DFT results

formula & space group & theory & remark & thermopower S (undoped, a direction, 600 K) [μV K⁻¹] & thermopower S (undoped, a direction, 900 K) [μV K⁻¹] & Seebeck coefficient S$_{c}$ of the undoped material at 600 K [μV K⁻¹] & Seebeck coefficient S$_{c}$ of the undoped material at 900 K [μV K⁻¹] \\
\hline
SrSnTa$_{2}$O$_{7}$ & I$\bar{4}$m2 & r²SCAN+SOC & The undoped crystal's own electrons and holes change the coefficient by 10 μV/K or more up to 10¹⁸ per cm³ at 600 K and up to 10¹⁹ at 900 K, and the second set's often at heavier doping and lower temperature too. Those values, of which some even have their sign reversed, hang on the gap, and on giving electrons and holes the same relaxation time. r2SCAN usually makes a gap too narrow. HSE06 gives these bands a gap of 1.33 eV & -305 & -228 & -334 & -70 \\